DFT results

[rev-vdW-DF2] the reaction cyclo[CH(SiCl)CHCHCHCH]* → cyclo[CH(Si)CHCHCHCH]* + Cl* on Si-terminated HfSi(210) (axes b < c < a): stretched Cl-Si bond length in the TS geometry (bond breaking) = 2.58 Å, magnitude of the imaginary vibrational wavenumber at the saddle point, slab kept rigid = 32 cm-1, Bader charge on the adsorbate in the transition state (net) = -0.69 e, ΔZPE‡ (forward) = 0.00 eV
[rev-vdW-DF2] dissociation of adsorbed SiH₂Cl₂ into adsorbed SiH₂Cl and adsorbed Cl on Ni-terminated δ-Ni₂Si(100), axes ordered b < a < c, at a CH₂CHCH₂ precoverage of 2.9 nm⁻², cell cross-section 1.05 nm^2 (remark: the layer rearranges into a higher form than its reference, and a lower one may exist): stretched Cl-Si bond length in the TS geometry (bond breaking) = 3.08 Å, magnitude of the imaginary vibrational wavenumber at the saddle point, slab kept rigid = 116 cm-1, Bader charge on the adsorbate in the transition state (net) = -0.35 e, ΔZPE‡ (forward) = -0.03 eV